Calculated properties

rhombohedral TlBiS2(10-14) on a cubic PbS(100) substrate / r2SCAN+rVV10 with HSE06 band edges / VBM of TlBiS2 relative to PbS: -0.213 eV / CBM of TlBiS2 relative to PbS: -0.260 eV
tetragonal BaTiO3(110) covered by cubic K2O(110), lattice match 3 / r2SCAN+rVV10 / ideal work of separation (W_sep): 0.760 J/m² / shortest distance across the interface: 2.40 angstrom / interface dipole potential: -1.15 eV
P63/mmc Cr2AlC(0001) on P41212 TeO2(100) / r2SCAN+rVV10 with HSE06 band edges (remark: this method failed a lab check: a barrier's change between two metals on one substrate) / electron barrier height: 2.12 eV / hole barrier height: 2.00 eV
SrAl2Sb2O7 [R32] / r2SCAN / E_f: -2.53 eV per atom
I4/mmm Sr4P2O(001) on Fm-3m SrSe(100) / r2SCAN+rVV10 / ideal work of separation (W_sep): 0.522 J/m² / shortest distance across the interface: 3.06 angstrom / interface dipole potential: -0.341 eV
Cmcm NaAlF4(010) on Imma Zn2SnO4(100) [spinel (110)] / r2SCAN+rVV10 with HSE06 band edges / VBM of NaAlF4 relative to Zn2SnO4: -2.74 eV / CBM of NaAlF4 relative to Zn2SnO4: 3.74 eV
cubic MgTe2(100) covered by NaCl-type NdSb(100) / r2SCAN+rVV10 / shortest distance across the interface: 2.91 angstrom / interface dipole potential: -0.301 eV
Pm-3m RuAl(100) on Pnnm OsP2(101) / r2SCAN+rVV10 / shortest distance across the interface: 2.22 angstrom / interface dipole potential: -0.168 eV
tetragonal BaTiO3(100) covered by tetragonal BiOF(001) / r2SCAN+rVV10 / ideal work of separation (W_sep): 0.701 J/m² / shortest distance across the interface: 2.18 angstrom / interface dipole potential: -1.01 eV
Fm-3m NdS(100) on Pnma GeSe(001) / r2SCAN+rVV10 with HSE06 band edges (remark: this method failed a lab check: a barrier's change between two metals on one substrate; 4f levels left out) / electron barrier height: 0.715 eV / hole barrier height: 0.616 eV
hexagonal perovskite Ba5Ta4O15(0001) contacted by tetragonal Sn(100) / r2SCAN+rVV10 with HSE06 band edges (remark: this method failed a lab check: a barrier's change between two metals on one substrate) / electron barrier height: 1.31 eV / hole barrier height: 3.04 eV
LiCu4 [I4/m] / r2SCAN / E_f: -0.01 eV per atom
cubic CaO(100) covered by hexagonal Sr(10-11) / r2SCAN+rVV10 / shortest distance across the interface: 2.58 angstrom / interface dipole potential: 1.79 eV
hexagonal CuS(0001) covered by tetragonal Hf5Te4(110) / r2SCAN+rVV10 / shortest distance across the interface: 2.38 angstrom
hexagonal GaN(11-20) covered by anticotunnite Cs2S(100) / r2SCAN+rVV10 / ideal work of separation (W_sep): 0.590 J/m² / shortest distance across the interface: 2.35 angstrom / interface dipole potential: -3.04 eV
cubic Ge(110) covered by cubic AgCl(110), lattice match 3 / r2SCAN+rVV10 / ideal work of separation (W_sep): 1.26 J/m² / shortest distance across the interface: 2.39 angstrom / interface dipole potential: 0.467 eV